DFT results

monoclinic Ag8In3Sr3 (C2/m), In_Ag[0] center (6-fold site), 28-atom simulation cell | HISS | electronic density of states near the Fermi level (within about 0.4 eV) 0.372 states/eV per atom
Pd3Ge (I4/mcm), neutral Ge vacancy, 32-atom cell | PBEsol | electronic density of states near the Fermi level (within about 0.4 eV) 0.593 states/eV per atom
monoclinic RhRuTe4 (P2_1/c) | HISS | electronic density of states near the Fermi level (within about 0.4 eV) 0.427 states/eV per atom
rhombohedral CoLa2Si (R3m), Si_i[0] center, 28-atom simulation cell | HSE06 | electronic density of states near the Fermi level (within about 0.4 eV) 0.763 states/eV per atom
YWO4 (C2/c), Hf substituting for Y, 1 in 4 | r2SCAN-L | electronic density of states near the Fermi level (within about 0.4 eV) 0.488 states/eV per atom
trigonal barium silicide, Ba_Si[0] center, 54-atom simulation cell | AM05 | electronic density of states near the Fermi level (within about 0.4 eV) 0.363 states/eV per atom
tetragonal Ba2MoO4 (I4/mmm), Va_O[0] center (next to 2 Mo), 35-atom simulation cell | PBEsol | electronic density of states near the Fermi level (within about 0.4 eV) 0.471 states/eV per atom
tetragonal RuTi2W (P4/mmm) | r2SCAN+D3(BJ) | electronic density of states near the Fermi level (within about 0.4 eV) 0.772 states/eV per atom
trigonal CGa6Nb10 (P-31m), Si_Ga center, 1 out of 12 | HSE06 | electronic density of states near the Fermi level (within about 0.4 eV) 0.391 states/eV per atom
Hf2Ta2WC5 (R-3m) | optB88-vdW | electronic density of states near the Fermi level (within about 0.4 eV) 0.282 states/eV per atom
tetragonal AgCRuY2 (P4/mmm), La_Y center, 1 out of 12 | r2SCAN+SOC | electronic density of states near the Fermi level (within about 0.4 eV) 0.436 states/eV per atom
tetragonal Al4CuLa2Rh3 (P-4m2), Mn_Rh center (4-fold site), 1 out of 12 | HSE06 | electronic density of states near the Fermi level (within about 0.4 eV) 0.571 states/eV per atom | spin polarisation near the Fermi level 2.63 % | net spin magnetic moment per cell 3.65 μB | maximum local spin moment 4.313 μB
ErAuPb (F-43m) | r2SCAN | electronic density of states near the Fermi level (within about 0.4 eV) 1.532 states/eV per atom | spin polarisation near the Fermi level -89.41 % | maximum local spin moment 2.775 μB
monoclinic As4BeCdPb2 (C2) | PBEsol | electronic density of states near the Fermi level (within about 0.4 eV) 0.154 states/eV per atom
orthorhombic Al4PdRu3 (Pmmm), Va_Al[0] center (next to 6 Al, 2 Pd and 6 Ru), 32-atom simulation cell | r2SCAN+D3(BJ) | electronic density of states near the Fermi level (within about 0.4 eV) 0.596 states/eV per atom
Ti3NbGe5Si3 (P2) | r2SCAN | electronic density of states near the Fermi level (within about 0.4 eV) 0.294 states/eV per atom
cubic Rh3V (Pm-3m) | HSE06 | electronic density of states near the Fermi level (within about 0.4 eV) 0.425 states/eV per atom
Hf2TiNbN4 (I-4m2), neutral Hf vacancy (site 2 of 2), 32-atom cell | MS1 | electronic density of states near the Fermi level (within about 0.4 eV) 0.339 states/eV per atom
monoclinic LaMnOTe2 (C2/m) | PBEsol (remark: not the ground state) | electronic density of states near the Fermi level (within about 0.4 eV) 0.402 states/eV per atom | maximum local spin moment 3.774 μB
monoclinic C4Hf8N3 (C2/m) | r2SCAN | electronic density of states near the Fermi level (within about 0.4 eV) 0.230 states/eV per atom
tetragonal dicobalt boride (I4/mcm), Au_Co center, 1 out of 16 | r2SCAN | electronic density of states near the Fermi level (within about 0.4 eV) 0.669 states/eV per atom | spin polarisation near the Fermi level -61.26 % | net spin magnetic moment per cell 19.8 μB | maximum local spin moment 1.586 μB
orthorhombic MoO8W2 (Amm2) | SOGGA11 | electronic density of states near the Fermi level (within about 0.4 eV) 0.285 states/eV per atom
cubic InPd3 (Pm-3m) | BEEF-vdW | electronic density of states near the Fermi level (within about 0.4 eV) 0.743 states/eV per atom
purple plague (AuAl2) (Fm-3m) | LDA | electronic density of states near the Fermi level (within about 0.4 eV) 0.296 states/eV per atom